Computed values

Compound & Symmetry & Case & Functional & Remark & Result \\
\hline
non-crystalline InGaZnO4 & - & Ga atom (bonded to 4 O; 2.23 Å from the defect) at an O vacancy (charge +2; the missing O was bonded to 1 In, 2 Ga and 1 Zn; nearest metals Ga at 2.2 Å, Ga at 2.2 Å, In at 2.3 Å, Zn at 2.7 Å and In at 3.3 Å) & LAK on r2SCAN geometries & such values missed their lab check; a learned potential made the glass & ⁷¹Ga C_Q -6.5 MHz \\
MgO & #225 & Se(O), with 1 × 10²⁰ cm⁻³ of charge-neutral defects & r2SCAN + T-matrix and Boltzmann transport & this method missed its lab check & mean phonon-defect scattering rate τ⁻¹ at 2 THz from the force-constant perturbation VK alone 0.21 ns⁻¹; mean phonon-defect scattering rate τ⁻¹ at 3 THz from the force-constant perturbation VK alone 1.5 ns⁻¹; mean phonon-defect scattering rate τ⁻¹ at 4 THz from the force-constant perturbation VK alone 7.1 ns⁻¹; mean phonon-defect scattering rate τ⁻¹ at 6 THz from the force-constant perturbation VK alone 170 ns⁻¹; mean phonon-defect scattering rate τ⁻¹ at 8 THz from the force-constant perturbation VK alone 210 ns⁻¹; mean phonon-defect scattering rate τ⁻¹ at 12 THz from the force-constant perturbation VK alone 240 ns⁻¹ \\
isolated neutral Li–Te atom pair & - & lowest-lying state found, central collision (b = 0), energy in the centre-of-mass frame & scalar-relativistic LDA & not checked against measurements & minimum interatomic separation R_min in a collision at 1 eV 1.654 Å; minimum interatomic separation R_min in a collision at 3 eV 1.536 Å; minimum interatomic separation R_min in a collision at 10 eV 1.306 Å; minimum interatomic separation R_min in a collision at 30 eV 1.033 Å; minimum interatomic separation R_min in a collision at 100 eV 0.761 Å; minimum interatomic separation R_min in a collision at 300 eV 0.539 Å \\
(Zn, Nb) co-doped layered hexagonal GaN with 16.7% Zn and 8.33% Nb on the cation sites, layers held flat & - & fully relaxed, single Ga36Zn8Nb4N48 SQS & LDA & not checked against measurements & a 3.317 Å; unit-cell parameter c 4.643 Å \\